DFT results

periodic (001) heterostructure of alternating SrTiO3 and SrSnO3 perovskite layers, alternating layers 1 and 1 cation planes thick, mechanically free | DFT-PBEsol (remark: not checked against measurements) | energy of formation from the perovskites, 0.5 SrTiO3 + 0.5 SrSnO3 34.6 meV per formula unit